Simulation summary

CCSD(T)//PBE0-D3(BJ) gives the gas-phase reaction PMe2Br → PMe2 + Br a BDE_298 of 290.1 kJ/mol.
ωB97M-V//PBE0-D3(BJ) predicts that the gas-phase reaction GeCl2(PMe3) → GeCl2 + PMe3 (remark: not checked against measurements) has a BDE_298 of 102.5 kJ/mol, a Gibbs free energy of reaction at 298 K and 1 bar of 56 kJ/mol, a Gibbs free energy of reaction at 500 K and 1 bar of 23 kJ/mol and a Gibbs free energy of reaction at 700 K and 1 bar of -10 kJ/mol.
ωB97M(2)//PBE0-D3(BJ) predicts that the gas-phase reaction Ag(dmp) → Ag + dmp (dmp: 3-dimethylaminopropyl) (remark: not checked against measurements) has a BDE_298 of 181.6 kJ/mol.
PBE0-D3(BJ) predicts that the gas-phase reaction SbMe2(vinyl) → SbMe2 + vinyl (remark: not checked against measurements) has a BDE_298 of 274.8 kJ/mol and a reaction entropy at a temperature of 298 K and a pressure of 1 bar of 173 J/(mol K).
ωB97M(2)//PBE0-D3(BJ) gives the gas-phase reaction Mo(NtBu)2I2 → Mo(NtBu)2I + I a BDE_298 of 301.4 kJ/mol.
r²SCAN-D4//PBE0-D3(BJ) gives the gas-phase reaction AlBr3(NCMe) → AlBr3 + MeCN (NCMe: acetonitrile) (remark: this method missed its lab check) a BDE_298 of 116.8 kJ/mol.
ωB97M(2)//PBE0-D3(BJ) gives the gas-phase reaction BiH2(OEt) → BiH2 + OEt (remark: not checked against measurements) a BDE_298 of 236.4 kJ/mol.
ωB97M-V//PBE0-D3(BJ) predicts that the gas-phase reaction ZnCl(hfac) → ZnCl + hfac (hfac: hexafluoroacetylacetonato) (remark: not checked against measurements) has a BDE_298 of 412.3 kJ/mol, a Gibbs free energy of reaction at 298 K and 1 bar of 355 kJ/mol, a Gibbs free energy of reaction at 500 K and 1 bar of 315 kJ/mol and a Gibbs free energy of reaction at 700 K and 1 bar of 275 kJ/mol.
ωB97M-V//PBE0-D3(BJ) predicts that the gas-phase reaction SbHMe2 → SbMe2 + H has a BDE_298 of 276.2 kJ/mol, a Gibbs free energy of reaction at 298 K and 1 bar of 243 kJ/mol, a Gibbs free energy of reaction at 500 K and 1 bar of 220 kJ/mol and a Gibbs free energy of reaction at 700 K and 1 bar of 196 kJ/mol.
CCSD(T)//PBE0-D3(BJ) gives the gas-phase reaction TeMeCl → TeCl + Me (remark: spin-orbit coupling is treated only roughly) a BDE_298 of 220.9 kJ/mol.
PBE0-D3(BJ) predicts that the gas-phase reaction Li(dmae) → Li + dmae (dmae: 2-dimethylaminoethoxo) (remark: not checked against measurements) has a BDE_298 of 382.2 kJ/mol and a reaction entropy at a temperature of 298 K and a pressure of 1 bar of 135 J/(mol K).
r²SCAN-D4//PBE0-D3(BJ) gives the gas-phase reaction MoF2Cl3 → MoFCl3 + F a BDE_298 of 371.4 kJ/mol.
ωB97M-V//PBE0-D3(BJ) predicts that the gas-phase reaction Si(CH2tBu)(OMe)3 → Si(OMe)3 + CH2tBu has a BDE_298 of 403.8 kJ/mol, a Gibbs free energy of reaction at 298 K and 1 bar of 341 kJ/mol, a Gibbs free energy of reaction at 500 K and 1 bar of 297 kJ/mol and a Gibbs free energy of reaction at 700 K and 1 bar of 254 kJ/mol.
PBE0-D3(BJ) gives the gas-phase reaction Rh(thd)3 → Rh(thd)2 + thd (thd: 2,2,6,6-tetramethyl-3,5-heptanedionato) (remark: not checked against measurements) a BDE_298 of 303.0 kJ/mol and a reaction entropy at a temperature of 298 K and a pressure of 1 bar of 262 J/(mol K).
CCSD(T)//PBE0-D3(BJ) predicts that the gas-phase reaction SiH3Cl → SiH2Cl + H has a BDE_298 of 384.9 kJ/mol.
CCSD(T)//PBE0-D3(BJ) predicts that the gas-phase reaction Zn(EtCp)2 → Zn(EtCp) + EtCp (remark: not checked against measurements) has a BDE_298 of 263.2 kJ/mol.
ωB97M-V//PBE0-D3(BJ) gives the gas-phase reaction Si(NH2)(NMe2)3 → Si(NMe2)3 + NH2 (remark: not checked against measurements) a BDE_298 of 473.5 kJ/mol, a Gibbs free energy of reaction at 298 K and 1 bar of 421 kJ/mol, a Gibbs free energy of reaction at 500 K and 1 bar of 385 kJ/mol and a Gibbs free energy of reaction at 700 K and 1 bar of 351 kJ/mol.
ωB97M(2)//PBE0-D3(BJ) predicts that the gas-phase reaction Sc(triaz)3 → Sc(triaz)2 + triaz (triaz: 1,3-diisopropyltriazenido) (remark: not checked against measurements; the functionals disagree widely) has a BDE_298 of 475.6 kJ/mol.
CCSD(T)//PBE0-D3(BJ) gives the gas-phase reaction Sb(NMe2) → Sb + NMe2 (remark: not checked against measurements; a ground state's spin is unsure) a BDE_298 of 179.0 kJ/mol.
PBE0-D3(BJ) gives the gas-phase reaction SnH3Br → SnH3 + Br a BDE_298 of 331.0 kJ/mol and a reaction entropy at a temperature of 298 K and a pressure of 1 bar of 127 J/(mol K).
ωB97M-V//PBE0-D3(BJ) predicts that the gas-phase reaction Ge(nBu)Cl3 → GeCl3 + nBu has a BDE_298 of 319.4 kJ/mol, a Gibbs free energy of reaction at 298 K and 1 bar of 260 kJ/mol, a Gibbs free energy of reaction at 500 K and 1 bar of 218 kJ/mol and a Gibbs free energy of reaction at 700 K and 1 bar of 176 kJ/mol.
ωB97M(2)//PBE0-D3(BJ) gives the gas-phase reaction Mn(SiH3)(CO)5 → Mn(SiH3)(CO)4 + CO (remark: this method missed its lab check) a BDE_298 of 221.1 kJ/mol.
ωB97M-V//PBE0-D3(BJ) gives the gas-phase reaction InH3(OH2) → InH3 + H2O (remark: this method missed its lab check) a BDE_298 of 44.2 kJ/mol, a Gibbs free energy of reaction at 298 K and 1 bar of 13 kJ/mol, a Gibbs free energy of reaction at 500 K and 1 bar of -8 kJ/mol and a Gibbs free energy of reaction at 700 K and 1 bar of -28 kJ/mol.
r²SCAN-D4//PBE0-D3(BJ) predicts that the gas-phase reaction AlEt3(py) → AlEt3 + pyridine (py: pyridine) (remark: this method missed its lab check) has a BDE_298 of 116.3 kJ/mol.